Calculated properties

With PBEsol, we obtain for Pb on the Mg site (Pb_Mg) in Bi4Rh2Mg (R-3m) (1-in-4 replacement) a substitution energy E_sub of 0.83 eV.
With r2SCAN, we obtain for Ga on the Zn site (Ga_Zn) (site 2 of 2) in Zn2Rh4MgGe (P4/mmm) (1-in-8 replacement) a substitution energy E_sub of -0.72 eV.